Within HSE06, Cu2C3S3 (No. 2) is found to have a calculated Eg of 0.00 eV.